First-principles data

compound & symmetry & system & functional & remark & result \\
\hline
RbLiSO$_{4}$ (lithium rubidium sulfate) & F$\bar{4}$3m & with the lattice vectors of CsLiSO$_{4}$ & HSE & - & calculated smallest direct gap 6.630 eV \\
Sc$_{2}$Rh$_{6}$B & Fm$\bar{3}$m & - & PET-MAD-S 1.6 (machine-learned potential) & without LO-TO splitting & top optical phonon 611 cm-1 \\
MnGa$_{2}$S$_{4}$ (manganese thiogallate) & I$\bar{4}$ & +3% biaxial strain parallel to (001) & DD-r2SCANH & - & net moment 0.7 μB/atom \\
Co$_{3}$Ge & Pm$\bar{3}$m & - & r²SCAN & - & largest spin moment on one atom 1.694 μB \\
Sr$_{2}$CaPt$_{3}$Si$_{6}$ & C2/m & - & SevenNet-0 (machine-learned potential) & - & energy of formation -0.7 eV/atom \\
ZnSe (zinc selenide) & P6$_{3}$/mmc & - & WC & - & density of states within about 0.2 eV of the Fermi level 0.169 states/eV per atom; mean Fermi velocity 3.474 10⁵ m/s \\
Al$_{5}$PBi$_{2}$Sb$_{2}$ & R3m & +1.6% equibiaxial strain in (0001), other strain components zero & r²SCAN & - & lowest optical phonon at the zone centre (negative if imaginary) 31.43 cm⁻¹ \\
ordered InOI$_{0.75}$Br$_{0.25}$ & Cm & - & SevenNet-0+D3(BJ) (machine-learned potential) & - & lowest optical phonon at the zone centre (negative if imaginary) -43.34 cm⁻¹ \\
MgY$_{2}$ScN & P4/mmm & - & BLYP & without LO-TO splitting & top optical phonon 387 cm-1 \\
ordered InP$_{0.8}$As$_{0.2}$ & I$\bar{4}$ & - & PET-OMat-S (machine-learned potential) & - & energy of formation -0.2 eV/atom \\
ordered Ga$_{0.75}$Al$_{0.25}$As$_{0.5}$Sb$_{0.5}$ & Pmm2 & -0.8% biaxial strain parallel to (100) & DFT-LDA & - & calculated band gap 0.2 eV \\
ZnAu2Al & P4/mmm & - & r²SCAN & - & density of states within about 0.2 eV of the Fermi level 0.215 states/eV per atom; mean Fermi velocity 13.55 10⁵ m/s \\